DFT results

[r²SCAN+rVV10] C5H5CoN5O3 (P-1): stiffness coefficient c44 = 11.8 GPa, stiffness coefficient c55 = 9.9 GPa, stiffness coefficient c66 = 12.7 GPa, stiffness coefficient c14 = -8.0 GPa, stiffness coefficient c15 = -2.8 GPa, stiffness coefficient c16 = 4.9 GPa
[r²SCAN+U+rVV10] triclinic manganese(II) hexafluoroarsenate (Mn(AsF6)2) (P-1, triclinic): stiffness coefficient c45 = 4.2 GPa, stiffness coefficient c46 = 1.1 GPa, stiffness coefficient c56 = -3.7 GPa
[DFT-r2SCAN] Y6N3SeS2 (C2/m): stiffness coefficient c46 = -11.5 GPa
[r²SCAN+rVV10] monoclinic B1 F4 H5 O2 (P21/c, monoclinic): stiffness coefficient c44 = 8.3 GPa, stiffness coefficient c55 = 8.6 GPa, stiffness coefficient c66 = 7.6 GPa, stiffness coefficient c15 = -2.0 GPa, stiffness coefficient c25 = 0.8 GPa, stiffness coefficient c35 = 1.0 GPa
[r²SCAN+U] orthorhombic Cr1 Cu2 F6 (Pnnm, orthorhombic): stiffness coefficient c11 = 45.9 GPa, stiffness coefficient c12 = 24.6 GPa, stiffness coefficient c13 = 54.0 GPa, stiffness coefficient c22 = 82.4 GPa, stiffness coefficient c23 = 44.5 GPa, stiffness coefficient c33 = 139 GPa
[r²SCAN+rVV10] monoclinic N1 Sb1 Sr2 Zn1 (P21/m, monoclinic): stiffness coefficient c46 = 3.4 GPa
[DFT-r2SCAN] orthorhombic Fe1 Ge4 Y2 (Amm2, orthorhombic): stiffness coefficient c11 = 165 GPa, stiffness coefficient c12 = 38.9 GPa, stiffness coefficient c13 = 65.5 GPa, stiffness coefficient c22 = 163 GPa, stiffness coefficient c23 = 49.9 GPa, stiffness coefficient c33 = 111 GPa
[r²SCAN+rVV10] CsAcS2 (R-3m): stiffness coefficient c11 = 71.9 GPa, stiffness coefficient c12 = 23.1 GPa, stiffness coefficient c13 = 24.2 GPa, stiffness coefficient c33 = 60.1 GPa, stiffness coefficient c44 = 20.6 GPa, stiffness coefficient c14 = 8.2 GPa